Simulation summary

Formula, Symmetry, Case, Theory, Remark, Result, measured
Cs2Au, P-3m1, -, r2SCAN+rVV10, -, exfoliation energy per unit area 14.6 meV/Å^2; exfoliation energy without dispersion correction 11.0 meV/Å^2, -
(0001) Hf9GeTe17 surface, #156, -, r²SCAN, -, E_surf 0.05 J/m2, -
Hf2BeGe3Se, #129, -, r²SCAN, -, weighted surface energy γ̄ (Wulff shape) 0.66 J/m2; Wulff area fraction of the main facet family 63 %; flatness of the equilibrium crystal habit 3.65; particle elongation (Gibbs–Wulff construction) 1; sphericity of the Wulff shape 0.71; ΔEf (5 nm particle) -0.535 eV/atom, -
KBa3Si5B7O24, #143, -, r²SCAN, -, magnetic moment 0.00 μB per atom, -
Cd3Zn4Al4Se12, #1, -, r²SCAN, -, mean atomic volume 25.4 Å³/atom, -
Hf8ON2, #12, -, r2SCAN+rVV10, -, particle elongation (Gibbs–Wulff construction) 1.03; flatness of the equilibrium crystal habit 1.07; Wulff area fraction of the main facet family 16 %; weighted surface energy γ̄ (Wulff shape) 2.39 J/m2; ΔEf (5 nm particle) -0.994 eV/atom; sphericity of the Wulff shape 0.95, -
MgZnTeSe, R3m, -, HSE06, -, mean atomic volume 27.8 Å³/atom, -
ThOs4Sb12, #204, -, r2SCAN+rVV10, -, bulk modulus B 118 GPa, -
Rb2Ba3Sr8Te12, R-3m, -, vdW-DF-cx, -, computed band gap 1.62 eV, -
Y2Ni, #156, -, PBEsol, -, magnetic moment 0.00 μB per atom, -
Ca8Hf3GeO16, #11, -, HSEsol, -, mean atomic volume 12.8 Å³/atom, -
(010) NaAgBeGeO4 surface, #7, -, r²SCAN, -, ionization potential 4.97 eV, -
Y3Hf3TiN8, #166, -, r²SCAN, -, theoretical density 8.12 g cm⁻³; E_hull (compound itself excluded from the hull) 71 meV per atom; atomization energy per atom 6.83 eV/atom; DOS(EF) 0.12 per eV per atom, -
Fe2SiO4, #62, "double counting: following, kelvin: 600", "PBEsol+DMFT at 600 K, paramagnetic", -, computed paramagnetic-phase band gap from dynamical mean-field theory 3.5 eV; maximum persistent local magnetic moment along one axis in the paramagnetic state (DMFT) 3.88 μB; largest unscreened (instantaneous) local moment along one axis within DMFT 3.90 μB, -
Zr3Ta2C2N2, #164, -, r²SCAN, -, formation energy per atom -1.33 eV/atom, -
Hf5Au10Zn3In2, #139, -, r²SCAN, with spin-orbit coupling, E_hull (compound itself excluded from the hull) 38 meV per atom, -
YbAl2GeTe5, R3m, -, r2SCAN+D4, the magnetic order is undecided, magnetic moment 0.01 μB per atom, -
ordered LiSr0.5Ca0.5Al3N4, #84, -, r²SCAN, -, mean atomic volume 11.3 Å³/atom, -
Zn2(NH2)F3, Pmmn, (101) surface, r²SCAN, -, E_surf 0.30 J/m2, -
AgVF6, #14, -, r²SCAN, -, theoretical density 3.93 g cm⁻³; atomization energy per atom 4.15 eV/atom, -
Fe4B, P-421c, -, r²SCAN, -, elastic shear modulus 73 GPa; tensile modulus 193 GPa, "Fe4B (amorphous): shear modulus 64.9 GPa (293 K), Young's modulus 169 GPa (298 K, magnetically saturated)"
MgAlBO4, #11, -, r²SCAN, -, elastic shear modulus 124 GPa; tensile modulus 305 GPa, -
Ba3(O2)4, #12, -, r²SCAN, -, theoretical density 4.78 g cm⁻³; atomization energy per atom 4.29 eV/atom, -
Ag4Zn7Al4SnTe16, P-4, -, HSEsol, -, magnetic moment 0.00 μB per atom, -